Computed values

Within DD-RSH-CAM, C_O in ceria (cerium(IV) oxide) (remark: this charge state isn't settled) is found to have a minimum C–Ce interatomic distance in charge state -2 of 2.29 angstrom and a C displacement from the ideal lattice site, charge state -2 of 0.00 angstrom.